a Sc2InAlN4(11-20) slab (space group R-3m) (4.7 Å thick layer) was studied in LDA (remark: doubtful: it includes the strain energy of another functional's geometry), where its surface energy σ equals 2.9 J/m².